Computed values

anatase cell of 8 TiO2 units with 1 of its titanium atoms replaced by silicon, stress-free, space group P-42m, the ideal anatase cell's axes a ≤ b by PBEsol on r2SCAN+rVV10 geometries (remark: not checked against measurements) -> mean Born effective charge Z*aa of O -3.04 e, mean Born effective charge Z*bb of O -3.04 e, average Born effective charge of O along the c axis -2.71 e
a single Al adatom on bare β-Si3N4(0001), unreacted with the surface by rev-vdW-DF2 (remark: the same calculation in r2SCAN+rVV10 missed its lab check; the surface is metastable, as it has a lower form) -> energy gain on adsorption of an isolated atom, E(slab) + E(free atom) − E(adatom/slab) 4.49 eV
antipolar orthorhombic (Pbca) Hf0.5Zr0.5O2 with Ti on 18.8% of the cation sites, stress-free, one quasi-random Hf13Zr13Ti6O64 cell by r2SCAN+rVV10 -> effective coordination number around Ti 6.5, average length of bonds to Ti 2.040 Å, effective coordination number around Hf 6.8, average length of bonds to Hf 2.128 Å, effective coordination number around Zr 6.8, average length of bonds to Zr 2.139 Å
reaction cyclo[C(CH3)CH2CH2CH2CH2]* → cyclo[C(CH3)CH2CH2CH2CH]* + H* on Si-terminated ZrSi2(021) (axes c < a < b) by r2SCAN+rVV10//rev-vdW-DF2 (remark: not checked against measurements) -> reaction energy with each species adsorbed separately -0.04 eV